{"formula": "Fm-3m BaO(100) on P-3m1 SrMg2As2(0001)", "xc": "r²SCAN+rVV10", "work of separation [J/m2]": 1.00, "minimum interfacial distance [Å]": 1.97, "interface dipole (ID) [eV]": -2.35}
{"formula": "cubic BaTe(100)/tetragonal Ga₂AsP(001) [zincblende (100)] heterojunction", "xc": "r²SCAN+rVV10 with HSE06 band edges", "valence band discontinuity ΔEv (positive if higher in BaTe) [eV]": -0.61, "conduction band discontinuity ΔEc (positive if higher in BaTe) [eV]": -0.33}
{"formula": "a-HfSiO₄ covered by crystalline NbYC₂", "xc": "r²SCAN", "remark": "a learned potential made the glass", "workfunction of the detached gate metal [eV]": 3.992, "unrelaxed W_sep [J/m2]": 2.814}
{"formula": "Ia-3 In2O3(100) on P42/mmc PtS(101)", "xc": "r²SCAN+rVV10 with HSE06 band edges", "valence band discontinuity ΔEv (positive if higher in In₂O₃) [eV]": -2.30, "conduction band discontinuity ΔEc (positive if higher in In₂O₃) [eV]": -1.26}
{"formula": "a-Al₂O₃ covered by crystalline W₃HfN₄, interfacial oxygen 2 nm⁻²", "xc": "r²SCAN with HSE06 band edges", "remark": "a learned potential made the glass; doubtful", "p-type SBH [eV]": 2.76}
{"formula": "Au(001) on TaSi2(0001) (C40 structure)", "xc": "r²SCAN+rVV10", "work of separation [J/m2]": 2.95, "work of adhesion Wad (at most 2γ_metal) [J/m2]": 2.79, "Young–Dupré contact angle [deg]": 0, "film–substrate separation [Å]": 2.20}
{"formula": "interface between Zr and c-BN(110)", "xc": "r²SCAN", "interface energy per unit area [J/m2]": 0.74}
{"formula": "P63mc InN(11-20) on I-42d MgSiAs2(101)", "xc": "r²SCAN+rVV10 with HSE06 band edges", "valence band discontinuity ΔEv (positive if higher in InN) [eV]": -0.79, "conduction band discontinuity ΔEc (positive if higher in InN) [eV]": -1.87}
{"formula": "a-Al₂O₃ covered by crystalline Nb₃TiC₄, interfacial oxygen 7 nm⁻²", "xc": "r²SCAN", "remark": "a learned potential made the glass; this method failed its lab check", "effective metal work function [eV]": 4.721}
{"formula": "interface between In and AlGaN₂(0001̄)", "xc": "r²SCAN with HSE06 band edges", "remark": "this method failed its lab check", "n-type SBH [eV]": 2.54, "p-type SBH [eV]": 1.65}
{"formula": "interface of SiGe (Ge content 9.375%) with Si₀.₁₅₆₂₅Ge₀.₇₈₁₂₅Sn₀.₀₆₂₅ on Si₀.₅Ge₀.₅(001)", "xc": "HSE06 with spin–orbit coupling", "conduction band discontinuity ΔEc (positive if higher in Si₀.₁₅₆₂₅Ge₀.₇₈₁₂₅Sn₀.₀₆₂₅) [eV]": 0.494, "valence band discontinuity ΔEv (positive if higher in Si₀.₉₀₆₂₅Ge₀.₀₉₃₇₅) [eV]": -0.700, "calculated band gap Eg of Si₀.₉₀₆₂₅Ge₀.₀₉₃₇₅ [eV]": 0.819, "calculated band gap Eg of Si₀.₁₅₆₂₅Ge₀.₇₈₁₂₅Sn₀.₀₆₂₅ [eV]": 0.614}
{"formula": "interface between HfNi₂Si₂ and Si(111)", "xc": "r²SCAN", "interface energy per unit area [J/m2]": 1.34}